Ga6P5As (space group P-4m2, #115) was studied in DFT (r2SCAN) (remark: without LO-TO splitting), where its highest zone-center phonon equals 388 cm⁻¹. HfZrGe2O8 (space group I-4m2, #119) ((100)-plane biaxial strain: -3%) was studied in DFT (r2SCAN), where its static dielectric constant equals 13.1. MnFeSe2 (space group P-4m2) was studied in LDA+SOC, where its density of states within about 0.2 eV of the Fermi level equals 0.949 states/eV per atom, its largest spin moment on one atom equals 1.761 μB and its largest orbital moment on one atom, in size equals 0.048 μB. Within hybrid DFT (HSE06), CsRb2SbF6 (space group R3) is found to have a formation energy of -2.66 eV per atom. ZnScZr2 (space group P4mm, #99) was studied in LAK (remark: doubtful: it includes the strain energy of another functional's geometry), where its formation energy equals -0.14 eV per atom. Within MS2, NbZr2TiN4 (space group Pmm2, #25) is found to have a formation energy of -1.62 eV per atom. Within PET-OMAD-S (machine-learned potential), CdMgS2 (space group P4/mmm, #123) is found to have a volume of 18.7 Å³ per atom. RbScTeSe (space group P1, #1) was studied in DFT (r2SCAN) (remark: doubtful), where its electron effective mass equals 0.71 electron masses.